Within DFT (r2SCAN), monoclinic Eu2(CN2)Cl2 in C2/m is found to have a stiffness coefficient c44 of 16.9 GPa, a stiffness coefficient c55 of 28.6 GPa, a stiffness coefficient c66 of 15.1 GPa, a stiffness coefficient c15 of -8.9 GPa, a stiffness coefficient c25 of -3.7 GPa and a stiffness coefficient c35 of -0.2 GPa.